crystal, space group, case, method, remark, result
monoclinic SiH₂Br₂, #15, -, PBEsol+D3(BJ), doubtful: it relaxed to a cell whose proportions differ from the given one's by over 8%, volume 19 Å³ per atom
hexagonal Pt₂SnSi₂, #194, -, MACE-MPA-0 (machine-learned potential), -, volume 18 Å³ per atom
monoclinic La₄PdPS₂, #10, -, PBEsol, -, density of states within about 0.2 eV of the Fermi level 0.556 states/eV per atom
trigonal Na₂SnF₆, #162, -, HSE06+BSE, -, binding energy of the lowest direct exciton 2.910 eV; energy of the lowest bright exciton 5.240 eV; refractive index at 589 nm with excitons 1.469
In3Bi3Te5Se, Cm, -, r2SCAN, -, elastic Debye temperature 128.6 K
Y8CoAg2, C2/m, +1.5% uniaxial strain along [001], r2SCAN, -, theoretical band gap 0.0 eV
Pt4AuNi5, P4/mmm, spins ferromagnetic, PBEsol, -, density of states within about 0.4 eV of the Fermi level 1.452 states/eV per atom; spin polarisation near the Fermi level -36.21 %; largest spin moment on one atom 0.724 μB
rhombohedral HgZn₄Se₂Te₃, #160, -, SevenNet-0 (machine-learned potential), -, formation energy -0.5 eV per atom